First-principles data

At the r2SCAN level, a neutral hafnium vacancy (V_Hf) (8-fold site) in tetragonal TiHf3O8 [I-42m, no. 121] (cell size N_atoms = 24) shows a cell spin magnetic moment of 4 μB and a largest local spin magnetic moment μ_spin of 0.402 μB.
According to PBEsol, tin substituting for arsenic (Sn_As) in ilmenite-type lithium metaarsenate [R-3, no. 148] (1 out of 8) has a cell spin magnetic moment of 1 μB and a largest local spin magnetic moment μ_spin of 0.091 μB.
At the PBEsol level, a neutral aluminum vacancy (V_Al) in α-aluminum oxide (cell size N_atoms = 40) shows a cell spin magnetic moment of 3 μB and a largest local spin magnetic moment μ_spin of 0.357 μB.
According to r2SCAN+rVV10, iron substituting for molybdenum (Fe_Mo) (site 1 of 3) in trigonal Mo3WS4Te4 [P3m1, no. 156] (1 out of 9) (remark: doubtful: the moment doesn't fit the electron count, so bands are partly filled on this k-mesh) has a cell spin magnetic moment of 2.159 μB and a largest local spin magnetic moment μ_spin of 3.018 μB.